- orthorhombic ordered Si<sub>0.5</sub>Ge<sub>0.5</sub>N (Pmn2<sub>1</sub>, orthorhombic): r²SCAN harmonic mean of the directional hole effective masses 0.366 m0, highest zone-center phonon frequency of the computed cell 985.6 cm^-1, ΔE<sub>mix</sub> vs. Pnnm SiN and Pnnm GeN -18.09 meV/atom
- Ga5P2AsBi2 (C2): GGA-PBEsol Hill shear modulus 35.32 GPa, Hill-averaged Young's modulus 88.52 GPa, Poisson's ratio (Voigt–Reuss–Hill average) 0.253, polycrystalline longitudinal sound velocity 4.187 km/s, transverse sound velocity v<sub>t</sub> of the polycrystalline aggregate 2.408 km/s, elastic-constant Debye temperature T<sub>D</sub> 273.6 K